First-principles data

the tetragonal polymorph of ZrO$_{2}$ (P42/nmc) with 12.5% of its cation sites taken by Ga and 12.5% by Ta (relaxed lattice parameters and positions (zero stress), one Zr$_{24}$Ga$_{4}$Ta$_{4}$O$_{64}$ SQS, no configurational averaging) was studied in r²SCAN+rVV10 (remark: the tetragonal cell is distorted, and is tetragonal only on average), where its mean Born effective charge on Ga atoms equals 3.48 e, its mean Born effective charge on Zr atoms equals 5.38 e, its mean Born effective charge on Ta atoms equals 6.31 e and its mean Born effective charge on O atoms equals -2.63 e. Within PBE0-D3(BJ)//ωB97X-D3(BJ), the gas-phase ion-pair formation e⁻ + Rh(C5Me5)(CO) → Rh(C5Me5)⁻ + CO⁺ + e⁻ (remark: not checked against measurements; a ground state's spin is unsure) is found to have a 0 K thermochemical threshold energy of 15.58 eV. Within DD-PBE0 on r²SCAN+rVV10 geometries, TiO$_{2}$ in the rutile structure with Sn occupying 1 of the Ti sites in 8 formula units ((101) film coherently strained to SnO$_{2}$, space group P1) (remark: not checked against measurements; for one orientation of the dopants) is found to have a theoretical band gap of 3.5 eV. Within ωB97X-D3(BJ), gaseous CrOF⁻ (quintet, anion of: fluorooxochromium) is found to have a harm. freq. (mode 1/3, ascending) of 158 cm^-1, a harm. freq. (mode 2/3, ascending) of 539 cm^-1 and a harm. freq. (mode 3/3, ascending) of 884 cm^-1.